Computed values

- two layers of pseudomorphic Rh on Cu(111): r2SCAN+rVV10 (remark: the slab's magnetism may be an artefact; the added element's arrangement is assumed) εd (surface-layer Rh, EF = 0) -2.21 eV